First-principles data

According to HISS, an O vacancy with added F near the interface of SiO2 on Si0.5Ge0.5(001) strained to Si (0.3 Å into the Si0.5Ge0.5 from interface 1) (remark: one site in one model; shallow levels aren't counted) has a stable charge state at the VBM of Si0.5Ge0.5 of 1 e and a stable defect charge state at EF = EC of Si0.5Ge0.5 of -1 e.